Task: estimate the GGA-PBEsol result for ordered Mg0.25Zn0.75O [Pmm2] (ε_biax = -3% in the (001) plane) (remark: without LO-TO splitting).
Answer: ω_max(Γ) 567 cm^-1

Task: estimate the r²SCAN result for KCdI3 [Pm-3m] (at 8 GPa) (remark: without LO-TO splitting).
Answer: ω_max(Γ) 205 cm^-1

Q: What does GGA-PBE give for L12 ScGa3 (lattice fixed to that of ScAl3) (remark: without LO-TO splitting)?
A: The ω_max(Γ) is 244 cm^-1.

Q: What does SevenNet-0 (machine-learned potential) give for Ga4AlAs5 [Imm2] (remark: without LO-TO splitting)?
A: The ω_max(Γ) is 307 cm^-1.

Task: estimate the SevenNet-l3i5 (machine-learned potential) result for SrTiN2 [P-6m2] (remark: without LO-TO splitting).
Answer: ω_max(Γ) 609 cm^-1

Task: estimate the WC result for VC [P-6m2] (+2% biaxial strain in the (0001) plane) (remark: without LO-TO splitting).
Answer: ω_max(Γ) 505 cm^-1

Q: What does PET-OMAD-S (machine-learned potential) give for Cd4S2SeTe [Cmmm] (remark: without LO-TO splitting)?
A: The ω_max(Γ) is 196 cm^-1.

Task: estimate the PET-OMat-S (machine-learned potential) result for HfOs [Pm-3m] (remark: without LO-TO splitting).
Answer: ω_max(Γ) 145 cm^-1